Calculated properties

r2SCAN+rVV10 on rev-vdW-DF2 geometries predicts that an ordered monolayer of the sulfonic acid C12H26O3S (R-SO3H → RSO3* + H*, R = dodecyl, H* on a surface anion) on bare MgO(100) (3.79 molecules per nm², 1 per cell) (remark: this kind of calculation missed its lab check; such changes were mostly too negative) has a change in work function on coating (the step in the vacuum level, with no band bending) of 0.93 eV.
r2SCAN+rVV10 on rev-vdW-DF2 geometries predicts that an ordered monolayer of the alkyne C6H10 (R-C≡CH → RCC* + ½ H2, R = butyl) on bare Ta(110) surface (coverage 5.21 molecules nm⁻², 2 per surface cell) (remark: this kind of calculation missed its lab check; such changes were mostly too negative) has a change in work function on coating of -0.99 eV.
r2SCAN+rVV10 on rev-vdW-DF2 geometries predicts that an ordered monolayer of the phosphonic acid C8H19O3P (R-PO(OH)2 → RPO3H* + ½ H2, R = octyl) on bare Cu(110) surface (coverage 4.46 molecules nm⁻², 2 per surface cell) (remark: this kind of calculation missed its lab check; such changes were mostly too negative; a thicker slab binds a little more weakly) has a change in work function on coating of -0.43 eV.
optB88-vdW on rev-vdW-DF2 geometries gives an ordered monolayer of the carboxylic acid C13H23F3O2 (R-COOH → RCOO* + ½ H2, R = 12,12,12-trifluorododecyl) on bare Rh(111) (4.6 molecules per nm², 2 per cell) (remark: this kind of calculation missed its lab check; such changes were mostly too negative; noisy by about 0.05 eV) a change in work function on coating of 0.11 eV.
rev-vdW-DF2 predicts that an ordered monolayer of the phosphonic acid C7H9O3P (R-PO(OH)2 → RPO3H* + H*, R = benzyl, H* on a surface anion) on bare (001) surface of the monoclinic polymorph of HfO2 (coverage 2.53 molecules nm⁻², 2 per surface cell) (remark: this kind of calculation missed its lab check; such changes were mostly too negative; the surface may rebuild to a lower form; protons moved, so the layer isn't quite the equation's product; includes a rearrangement of the surface) has a change in work function on coating (the step in the vacuum level, with no band bending) of -1.85 eV.
r2SCAN+rVV10 on rev-vdW-DF2 geometries gives an ordered monolayer of the carboxylic acid C19H38O2 (R-COOH → RCOO* + H*, R = octadecyl, H* on a surface anion) on bare rutile SnO2(110) (2.33 molecules per nm², 1 per cell) (remark: this kind of calculation missed its lab check; sensitive to the slab's thickness; such changes were mostly too negative) a change in work function on coating (the step in the vacuum level, with no band bending) of -2.00 eV.
optB88-vdW on rev-vdW-DF2 geometries gives an ordered monolayer of the thiol C11H22S (R-SH → RS* + ½ H2, R = undec-10-enyl) on bare Ag(111) surface (coverage 3.97 molecules nm⁻², 2 per surface cell) (remark: this kind of calculation missed its lab check; without the metal adatoms that real thiolates bind; such changes were mostly too negative; noisy by about 0.05 eV) a change in work function on coating of -0.43 eV.
r2SCAN+rVV10 on rev-vdW-DF2 geometries predicts that an ordered monolayer of the phosphonic acid C4H11O3P (R-PO(OH)2 → RPO3H* + ½ H2, R = butyl) on adsorbate-free NiAl(110) (coverage 3.46 molecules nm⁻², 2 per surface cell) (remark: this kind of calculation missed its lab check; such changes were mostly too negative) has a change in work function on coating of -1.83 eV.
optB88-vdW on rev-vdW-DF2 geometries gives an ordered monolayer of the thiol C12H26S (R-SH → RS* + ½ H2, R = dodecyl) on bare Co(0001) surface (coverage 4.76 molecules nm⁻², 1 per surface cell) (remark: this kind of calculation missed its lab check; such changes were mostly too negative; noisy by about 0.05 eV) a change in work function on coating of -1.88 eV.
BEEF-vdW on rev-vdW-DF2 geometries gives an ordered monolayer of the phosphonic acid C11H26NO3P (R-PO(OH)2 → RPO3H* + ½ H2, R = 11-aminoundecyl) on adsorbate-free TiN(100) (coverage 3.74 molecules nm⁻², 1 per surface cell) (remark: this kind of calculation missed its lab check; such changes were mostly too negative) a change in work function on coating of -0.04 eV.
optB88-vdW on rev-vdW-DF2 geometries gives an ordered monolayer of the sulfonic acid C10H5F17O3S (R-SO3H → RSO3* + H*, R = 1H,1H,2H,2H-perfluorodecyl, H* on a surface anion) on adsorbate-free GaN(10-10) (coverage 2.03 molecules nm⁻², 1 per surface cell) (remark: this kind of calculation missed its lab check; such changes were mostly too negative) a change in work function on coating (the step in the vacuum level, with no band bending) of 0.46 eV.
r2SCAN+rVV10 on rev-vdW-DF2 geometries gives an ordered monolayer of the phosphonic acid C6H7O3P (R-PO(OH)2 → RPO3H* + H*, R = phenyl, H* on a surface anion) on clean wurtzite ZnO(10-10) slab (coverage 2.39 molecules nm⁻², 2 per surface cell) (remark: this kind of calculation missed its lab check; such changes were mostly too negative; protons moved, so the layer isn't quite the equation's product) a change in work function on coating (the step in the vacuum level, with no band bending) of -0.08 eV.